First-principles data

Q: What does r²SCAN give for Zn2ScTi2TaO10 (Pbcm)?
A: The magnetic moment per atom is 0.00 μB per atom.

Q: What does r²SCAN give for GaBF<sub>4</sub> (P2<sub>1</sub>3)?
A: The clamped-ion permittivity ε<sub>∞</sub> computed with the r2SCAN functional is 2.35.

Q: What does r²SCAN+rVV10 give for AlNbI8 (Cmcm)?
A: The volume per atom is 40.1 Å^3/atom.

Q: What does r²SCAN, against HSE06's band edges give for a F-for-O substitution in LiNbO3-type magnesium titanate?
A: The donor CTL below the CB minimum is 1.02 eV and the trap depth of the deepest defect level, relative to the nearest band edge is 1.02 eV.

Task: estimate the HSE result for hexagonal zinc selenide.
Answer: computed band-gap energy 2.51 eV
Experimentally, ZnSe (P63mc) has a band gap of 2.8 eV (wurtzite, 0 K, direct).

Q: What does r²SCAN+rVV10 give for ordered SiSe<sub>0.5</sub>S<sub>1.5</sub> (Cccm)?
A: The density is 2.54 g/cm³, the E<sub>compound</sub> − E<sub>competing</sub> phases is 15 meV per atom and the cohesive energy is 4.26 eV atom⁻¹.

Task: estimate the r²SCAN+rVV10 result for Sn<sub>2</sub>InTe<sub>2</sub>Br(001) (P2<sub>1</sub>/m).
Answer: surface energy σ 0.26 J/m2

Q: What does r²SCAN give for NiZr<sub>3</sub>(121) (Pnma) (non-spin-polarized)?
A: The surface energy σ is 1.88 J/m2.

Q: What does HSE give for Ac<sub>7</sub>NdO<sub>8</sub>Te<sub>4</sub> (P2<sub>1</sub>/m) (remark: 4f levels left out)?
A: The computed E<sub>g</sub>^SOC is 2.59 eV.

Q: What does r²SCAN+rVV10 give for Ca7Bi2S10 (C2/m) (no spin)?
A: The computed smallest direct band-gap energy E<sub>g</sub>,dir is 0.93 eV.

Task: estimate the r²SCAN result for a neutral Ca vacancy in CaRh3Ge2 (Imma) (Ca-rich).
Answer: formation energy 4.06 eV

Q: What does r²SCAN give for scandium tungstate (Pbcn)?
A: The self-trapped electron level depth is 1.83 eV and the energy gain on self-trapping of an excess electron is 0.54 eV.